1. Al₃NbO₄(PO₄)₂ [P2/c]: DD-r2SCANH with spin-orbit coupling E_g^dir − E_g (DD-r2SCANH) 0.08 eV
2. Ta₂Sb [P4/nmm]: r2SCAN+D4 formation energy per atom -0.12 eV atom⁻¹
3. LaNd₃Ag₄Cl₁₆ [P4̄], (112) slab: r2SCAN+rVV10 surface energy per unit area 0.41 J/m2
4. Al₃RhS₆ [R3]: the study of doping limits (r2SCAN, against HSE06's band edges) p-type Fermi-level pinning energy above the valence-band maximum 0.60 eV, n-type doping limit below the conduction band minimum 0.13 eV
5. Fe₇Si₃O₁₀(OH)₈ [P1]: r2SCAN+U+rVV10 V/N 10.2 Å³/atom
6. Ni₁₆GaSi₃₁H [Cm], spin polarisation off: r²SCAN density 4.94 g/cm^3, cohesive energy 4.89 eV atom⁻¹, D(E_F) 0.277 per eV per atom
7. LaGe₃₀MoTe₃₂ [R3m]: r2SCAN+rVV10 shear modulus 22 GPa, elastic modulus 55 GPa
8. ScGa₃O₆ [Cm], hydrogen at an interstitial site: r2SCAN, against HSE06's band edges defect donor level below the conduction band edge 0.43 eV, acceptor ionization energy 4.17 eV, depth of the deepest CTL from the closest band edge 0.43 eV, E_f(H_i⁺) at the VBM referenced to H₂(g) -2.13 eV
9. AlSb [F-43m]: HSE06 with spin-orbit coupling difference between the direct and fundamental band gaps (HSE06+SOC) 0.56 eV, HSE06 energy gap without minus with spin-orbit interaction 0.23 eV
10. YZr₂VO₈ [P2/c], (001) slab: r²SCAN ionization potential (IP) 7.34 eV
11. ordered NaIn₀.₅Ga₀.₅Ge₂N₄ [P4̄], (102) slab: r2SCAN+rVV10 χ (semilocal DFT) 3.92 eV, semilocal ionization energy 5.71 eV
12. CoGeAs [P21/c], (10-1) surface: r²SCAN electron work function 4.80 eV